Simulation summary

When a substitutional carbon impurity at the oxygen site in ZnO (charge +1, spin 3/2, about C3v symmetry, nucleus: Zn with 4 O at 1.96 to 1.98 Å, 3.8 Å from the atom with the most spin, mean of 3 alike) is calculated with HSE06 (remark: this charge is never the stable one), the eQV_zz/h (⁶⁷Zn) is -2.70 MHz, the nuclear quadrupole coupling asymmetry η is 0.05, the spin-up minus spin-down electron count in the atom's Voronoi cell is -0.001 electrons, the l = 0 projected spin population in the atom's PAW sphere is -0.001 electrons and the integrated p spin density inside the atomic PAW sphere is -0.001 electrons.
We ran LDA on La,Ti-codoped polar orthorhombic (Pca2_1) ZrO₂ with La on 6.25% and Ti on 3.12% of the cation sites and compensating vacancies on 1.56% of the O sites (stress-free cell, one SQS of composition Zr₂₉La₂TiO₆₃, uniform +P to -P reversal, polar ↔ spacer layers) (remark: the same calculation in r2SCAN+rVV10 missed its lab check; real films switch at far lower fields) and found that its forward-switching intrinsic E_c, from the steepest gradient of the energy–polarization path is 6.5 MV/cm and its intrinsic coercive field for backward switching, from the steepest slope of the energy path is 6.4 MV/cm.
When SiHN(CH₃)₂ on Si-terminated tetragonal MoSi₂(112) is calculated with rev-vdW-DF2 (remark: this method missed its lab check; the surface itself rearranges), the formation energy relative to CH₄(g), NH₃(g), SiH₄(g) and H₂(g) is 0.31 eV.
When the gas-phase reaction SiCl3(CH2CH2CH3) + SiH3NHSiH3 → SiCl2(N(SiH3)2)(CH2CH2CH3) + HCl (second reactant: a molecular model of an imide bridge; surface modeled: silicon nitride) is calculated with PW6B95-D3(BJ)//ωB97X-D3(BJ) (remark: not checked against measurements), the enthalpy change from reactants to products at 298 K is 11.2 kJ/mol.
When wurtzite-structure GaN with 25% of its cation sites occupied by In (zero stress, one Ga₃₆In₁₂N₄₈ special quasirandom structure (SQS)) is calculated with PBEsol (remark: not checked against measurements), the lattice parameter a is 3.270 Å and the unit-cell parameter c is 5.313 Å.
We ran LDA on wurtzite-structure GaN with 4.17% of its cation sites occupied by B ((0001) film, +3% epitaxial strain, one Ga₄₆B₂N₄₈ SQS supercell) (remark: not checked against measurements) and found that its thickness-mode electromechanical coupling coefficient kt² is 3.6 %.
We ran PBE0-D3(BJ)/SMD//B3LYP-D4 with 12 explicit outer waters on the displacement of one H₂O from [Cd(H₂O)₇]²⁺(aq) by C₃H₂O₄²⁻(aq) to form [Cd(C₃H₂O₄)(H₂O)₆](aq) (ligand, in any protonation state: malonate) (remark: the same calculation in ωB97M-V/SMD missed its lab check; the method's mean absolute error on like measurements is 2.2 log units) and found that its log K for binding at 25 °C is 3.1.
When a free-standing (100) slab, 0.44 nm thick, of RuSi (Pm-3m, no. 221) (3-atomic-layer slab, Si termination on both surfaces, 300 K, current ∥ [011]) is calculated with r²SCAN (remark: not checked against measurements), the ballistic electrical conductance per unit width with a rigid -0.2 eV shift of the Fermi level is 4.37 G₀/nm, the ballistic electrical conductance per unit width with a rigid -0.1 eV shift of the Fermi level is 4.57 G₀/nm, the ballistic electrical conductance per unit width with a rigid +0.1 eV shift of the Fermi level is 5.30 G₀/nm and the ballistic electrical conductance per unit width with a rigid +0.2 eV shift of the Fermi level is 5.81 G₀/nm.